Calculated properties

Formula & Symmetry & Theory & Result \\
\hline
NiMg$_{2}$Br$_{6}$ & C2/m, #12 & r2SCAN+U+rVV10 & electron effective mass along b 1.9 m_0; m$_{e}$* (7° from [101]) 38 m_0 \\
GaPtNi & P6$_{3}$/mmc, #194 & r2SCAN & magnitude of e²qQ/h at the Ga site 30.5 MHz; highest-frequency Ga NQR line 15.2 MHz \\